First-principles data

crystal, space group, functional, lowest optical phonon at the zone centre (negative if imaginary) [cm⁻¹]
trigonal AgCuIn2, P3m1, DFT-PBEsol, 37.86